DFT results

## GeSi5N8 (space group I-4)
HSE results
calculated largest gap near EF: 5.128 eV
calculated E_gap (HOMO-LUMO): 5.128 eV